First-principles data

formula	system	method	remark	result
slab model of the antipolar orthorhombic Pbca HfO2 (001) surface (free-standing, 8 cation layers)	indices based on a 10.0 × 5.2 × 5.0 Å unit cell, bare surfaces	r2SCAN+rVV10	the same calculation in HSE06 missed its lab check; the k-mesh can miss a band edge	mean bulk-based ionization potential (IP) of the top and bottom surfaces 7.88 eV
isolated slab with 5 metal-atom layers built from bulk P21/c Hf0.5Zr0.5O2 in the (111) orientation	interleaved Hf and Zr planes, each face modified by 4 replacement(s) of one O with 2 F per 49 Å² cell	one-shot HSE06 on r2SCAN+rVV10 orbitals and geometries	not checked against measurements; the k-mesh can miss a band edge	ionization energy of the surface with the higher vacuum level 10.65 eV; lower of the two faces' vacuum levels minus the valence band edge energy 10.45 eV; EA (higher-vacuum-level surface) 5.05 eV; electron affinity of the surface with the lower vacuum level 4.85 eV; calculated band gap (counting any surface states) 5.6 eV
isolated slab with 8 metal-atom layers built from bulk P21/c ZrO2 in the (011) orientation	1 O removed per 38 Å² of each surface, with 2 Cl added in place of each	one-shot HSE06 on r2SCAN+rVV10 orbitals and geometries	not checked against measurements; the k-mesh can miss a band edge	mean ionization potential (IP) of the top and bottom surfaces 9.25 eV; mean electron affinity of the two faces 4.02 eV; calculated band gap (counting any surface states) 5.2 eV